ZnMg5Be2S8 (space group No. 5)
functional: MACE-MPA-0 (machine-learned potential)
average volume per atom: 20.3 Å³ per atom

GeSnSiC3 (space group No. 1)
functional: DFT (PBEsol)
average volume per atom: 12.8 Å³ per atom

Co8Mo (space group No. 139)
functional: r2SCAN meta-GGA
remark: doubtful
average volume per atom: 11.3 Å³ per atom

Pd2Mo (space group No. 166)
functional: r2SCAN+rVV10
average volume per atom: 15.0 Å³ per atom

SrLaAl2O6 (space group P4/mmm)
functional: DFT (PBEsol)
average volume per atom: 10.8 Å³ per atom

PdPt4Fe5 (space group No. 10)
functional: r2SCAN meta-GGA
average volume per atom: 13.9 Å³ per atom

FeLaGe2 (space group No. 11)
functional: SevenNet-0 (machine-learned potential)
average volume per atom: 19.9 Å³ per atom

AlScLa2O6 (space group No. 148)
functional: MACE-MPA-0 (machine-learned potential)
average volume per atom: 12.2 Å³ per atom

ZrSc2O (space group No. 194)
functional: r2SCAN meta-GGA
average volume per atom: 17.4 Å³ per atom

Pd2MgAs (space group No. 62)
functional: PET-MAD-S 1.6 (machine-learned potential)
average volume per atom: 16.7 Å³ per atom

Cu5Mo (space group No. 155)
functional: HISS
remark: doubtful
average volume per atom: 13.1 Å³ per atom

InAlLa2O2 (space group No. 99)
functional: r2SCAN meta-GGA
average volume per atom: 23.2 Å³ per atom

GaLuC (space group No. 11)
functional: SG4
average volume per atom: 14.7 Å³ per atom

Zr2N (space group P-3m1)
functional: PET-OMAD-S (machine-learned potential)
average volume per atom: 15.9 Å³ per atom

Cd2Mg6KRbP6 (space group No. 42)
functional: DFT (PBEsol)
average volume per atom: 23.7 Å³ per atom

ReNaKRbO4 (space group No. 82)
functional: MACE-MPA-0 (machine-learned potential)
average volume per atom: 18.7 Å³ per atom